Computed values

compound; space group; case; functional; remark; result
Nb₃Cr; No. 225; Mn atom occupying a Cr lattice site (MnCr), 1 in every 8 substituted; DFT (LDA); -; density of states within about 0.4 eV of the Fermi level 1.289 states/eV per atom
WTiMo2S8; P3m1; neutral W-on-Mo antisite (site 2 of 2), 36-atom cell; HSEsol+SOC; -; density of states within about 0.4 eV of the Fermi level 0.097 states/eV per atom
L12 CrPt3; Pm-3m; Hf substituting for Pt, 1 in 24; HISS; -; "density of states within about 0.4 eV of the Fermi level 0.403 states/eV per atom; spin polarisation near the Fermi level 4.37 %; largest spin moment on one atom 3.500 μB"
Zr2FePd9; P4/mmm; -; DFT-r2SCAN; -; "density of states within about 0.4 eV of the Fermi level 0.348 states/eV per atom; spin polarisation near the Fermi level -24.64 %; largest spin moment on one atom 3.699 μB"
2H-tantalum(IV) selenide; -; Ga atom occupying a Ta lattice site (GaTa), 1 in every 8 substituted; r2SCAN+D3(BJ); doubtful: the cells may differ in a second way, such as a distortion that only some of them made, so their differences needn't come from the stated change; density of states within about 0.4 eV of the Fermi level 0.501 states/eV per atom
YCuAl; No. 157; -; TM; -; density of states within about 0.4 eV of the Fermi level 0.579 states/eV per atom
L21 TaCo₂Al; -; W atom occupying a Ta lattice site (WTa), 1 in every 8 substituted; DFT-PBEsol; -; "density of states within about 0.4 eV of the Fermi level 0.590 states/eV per atom; spin polarisation near the Fermi level -14.63 %; net spin moment of the cell 16.04 μB; largest spin moment on one atom 1.026 μB"
W₂STe₃; No. 6; Sb atom occupying a W lattice site (SbW) (site 2 of 4), with 25% antimony; LAK; -; density of states within about 0.4 eV of the Fermi level 0.334 states/eV per atom
Ba₂NiSbO₆; No. 225; -; TM; -; density of states within about 0.4 eV of the Fermi level 0.206 states/eV per atom
LaCuO₃; No. 74; Zn atom occupying a Cu lattice site (ZnCu), 1 in every 8 substituted; DFT-HSE06; doubtful: the cells may differ in a second way, such as a distortion that only some of them made, so their differences needn't come from the stated change; density of states within about 0.4 eV of the Fermi level 0.146 states/eV per atom
TiAu4; I4/m; Hf substituting for Au, 25% Hf; WC; -; density of states within about 0.4 eV of the Fermi level 0.771 states/eV per atom
CdSn₇O₈; No. 25; neutral H in an interstitial position (Hᵢ), 32-atom simulation cell; r2SCAN+rVV10; -; density of states within about 0.4 eV of the Fermi level 0.079 states/eV per atom
manganese diantimonide; No. 205; (111) face, 11.2 Å thick film; MS-PBEl; -; "density of states within about 0.4 eV of the Fermi level 0.524 states/eV per atom; spin polarisation near the Fermi level -16.07 %; largest spin moment on one atom 3.571 μB"
Pd2NiTe6; P-31m; -; r2SCAN+SOC; -; density of states within about 0.4 eV of the Fermi level 0.479 states/eV per atom
SnSi₅C₃Ge₃; No. 25; B atom occupying a C lattice site (BC) (site 1 of 3), 1 in every 12 substituted; DFT-PBEsol; -; density of states within about 0.4 eV of the Fermi level 0.144 states/eV per atom
ScHf₆N₈; No. 225; neutral O in an interstitial position (Oᵢ), 30-atom simulation cell; HSE12s; -; density of states within about 0.4 eV of the Fermi level 0.119 states/eV per atom
Ru₂Pt₂NiAl₅; No. 123; neutral Ru monovacancy (VRu), 40-atom simulation cell; r2SCAN+SOC; -; density of states within about 0.4 eV of the Fermi level 0.337 states/eV per atom
D011 nickel trialuminide; -; -; HSE03; -; density of states within about 0.4 eV of the Fermi level 0.242 states/eV per atom
Nb₂RuIr₉; No. 123; neutral Ru antisite on the Nb site (RuNb), 48-atom simulation cell; DFT-PBEsol; -; density of states within about 0.4 eV of the Fermi level 0.769 states/eV per atom
Y₃N₂; No. 166; neutral Y monovacancy (VY) (3-fold site), 35-atom simulation cell; r2SCAN+SOC; -; density of states within about 0.4 eV of the Fermi level 0.531 states/eV per atom
SrRh₂P₂; No. 139; neutral P self-interstitial (Pᵢ), 25-atom simulation cell; DFT-r2SCAN; -; density of states within about 0.4 eV of the Fermi level 0.607 states/eV per atom
La₂AgAu₃Sn₄; No. 115; neutral Au monovacancy (VAu) (5-fold site), 30-atom simulation cell; DFT-PBEsol; -; density of states within about 0.4 eV of the Fermi level 0.423 states/eV per atom
MgPt₆Bi; No. 123; neutral Bi antisite on the Pt site (BiPt) (next to 4 Bi and 8 Pt), 32-atom simulation cell; r2SCAN+D3(BJ); -; density of states within about 0.4 eV of the Fermi level 0.561 states/eV per atom
alpha-Ta2C; P-3m1; Ni substituting for Ta, 1 in 18; r2SCAN+rVV10; -; density of states within about 0.4 eV of the Fermi level 0.316 states/eV per atom